Computed values

formula	space group	method	lowest optical phonon at the zone centre (negative if imaginary) [cm⁻¹]	electron-phonon coupling constant λ	electrons' mean free path at 300 K [nm]
TaNbW6	Cmmm	GGA-PBEsol	144.2	0.193	24.58